Formula & Space group & Case & Theory & Result \\
\hline
Mg3Co4ZnGe3Sb & P4/nmm & - & DFT (r2SCAN) & bulk modulus 92 GPa \\
Sr2CaWO6 & P21/c & - & DFT (r2SCAN) & density 5.93 g/cm³; cohesive energy 6.13 eV/atom \\
BaY2SiO3N2 & Fmmm & - & PBEsol, at the ground state's structure & estimated depth of Ce³⁺'s 5d level below the conduction band 0.51 eV \\
BiSc3(BO3)4 & R3 & (2-1-13)-oriented surface & DFT (r2SCAN) & surface energy 1.08 J/m² \\
Y2Th4SnSe12 & Pm & - & G₀W₀@r2SCAN (with r2SCAN's spin-orbit coupling added) & theoretical least direct gap by G0W0 with spin-orbit coupling 1.24 eV; theoretical excess of the least direct gap over the band gap by G0W0 with spin-orbit coupling 0.06 eV \\
Cu2AuBe2 & I4/mmm & (001)-oriented surface, sites: 2 & the study of adsorption in the RPA (on RPBE's orbitals and structures) & energy of CO on one atom less that at its best other site, in the RPA -0.24 eV \\
L10 MnIr & - & - & DFT (r2SCAN) & shear modulus 151 GPa; Young's modulus 369 GPa \\
MgBeTe2 & Pna21 & - & r2SCAN+rVV10 & energy of formation -0.71 eV per atom \\
Ac2FeAlO6 & Fm-3m & - & DFT (r2SCAN) & largest atomic moment 3.91 μB; magnetisation 0.00 T; lead of parallel spins over the best other order -21 meV per magnetic atom \\
NaB6 & Cmmm & - & DFT (r2SCAN) & energy of formation -0.04 eV per atom \\
Li3Cu3MgTe4 & R3m & - & r2SCAN+rVV10 & net moment 0.00 μB per atom \\
Na3TlF6 & P21/c & - & r2SCAN+rVV10 & mean electron mass 0.80 electron masses \\
Zr4Pb3C2 & P3m1 & - & DFT (r2SCAN) & net moment 0.00 μB per atom \\
Pt2Te3 & R-3m & (0001)-oriented surface & r2SCAN+D4 & surface energy 0.22 J/m² \\
PtZn2Ga & P4/mmm & - & r2SCAN+rVV10 & energy of formation -0.33 eV per atom \\
CsAgZrTe2S & Pnma & - & r2SCAN+rVV10 & net moment 0.00 μB per atom \\